Compound  Symmetry  System  Method  Remark  Highest zone-center phonon [cm⁻¹]
GdSnN  P4/nmm  at 1 GPa  DFT (PBEsol)  without LO-TO splitting  533
InKC₂O₆  R3̄, no. 148  biaxially strained by +1.6% in the (0001) plane  DFT (r2SCAN)  without LO-TO splitting  1406
ordered Cd₀.₇₅Zn₀.₂₅Se  P4̄m2, no. 115  -  PET-MAD-S 1.6 (machine-learned potential)  without LO-TO splitting  210
Pd3Cu5  Cmmm  +2.4% uniaxial strain along [001], other dimensions held  DFT (PBEsol)  without LO-TO splitting  239